[r2SCAN+U] monoclinic Fe2ZnCuBa2F14 (No. 15): field gradient Vzz (Fe) = -2.48 ×10²¹ V/m², field gradient's asymmetry (Fe) = 0.42